Simulation summary

At the r2SCAN on r2SCAN+rVV10 geometries level, an F atom (bonded to 3 La of the surface; F-surface La 2.45 to 2.60 Å; one of 2 alike) of reacted NF3 (split into NO (with O from the slab, on La and O) and 3 × F (on La)) on hexagonal La2O3 with a bare (0001) surface (adsorbed at an areal density of 0.83/nm²) (remark: other products may be lower) shows a Bader effective charge of fluorine in the ground state of -0.82 e and a CLS_max − CLS_min for F 1s over like atoms (initial state) of 0.07 eV.
At the r2SCAN on r2SCAN+rVV10 geometries level, an F atom (bonded to Ta, and to Ti of the surface; one of 4 alike) of intact adsorbed TaF5 on bare TiN(100) (coverage 0.86 per nm²) shows a Bader effective charge of fluorine in the ground state of -0.72 e, a Q_Bader of F (final state, incl. core-hole charge) of -0.03 e and a Bader electrons gained by the adsorbate upon core-hole creation (overestimates the charge transfer) of 0.62.